Sr2FeReO6 (I4/m), (100) surface, 11.0 Å film / r²SCAN+rVV10 (remark: doubtful) / valence band maximum below the vacuum level: 3.96 eV